amorphous InGaZnO4, O atom (bonded to 1 In and 3 Zn at 1.90 to 2.26 Å), defect-free, quenched sample 3
functional: HSE06 on r2SCAN geometries
remark: such values missed their lab check; a learned potential made the glass
¹⁷O quadrupolar coupling constant C_Q: 2.69 MHz